First-principles data

Q: What does r²SCAN give for Si (P63/mmc) (hexagonal-diamond structure, in shear on (0001) along [1-100], other stresses relaxed)?
A: The length of the most stretched Si–Si bond at 0% shear strain is 2.351 Å, the length of the most stretched Si–Si bond at 1.4% shear strain is 2.355 Å, the length of the most stretched Si–Si bond at 3.5% shear strain is 2.362 Å, the length of the most stretched Si–Si bond at 7% shear strain is 2.373 Å, the length of the most stretched Si–Si bond at 10.5% shear strain is 2.385 Å and the length of the most stretched Si–Si bond at 14% shear strain is 2.399 Å.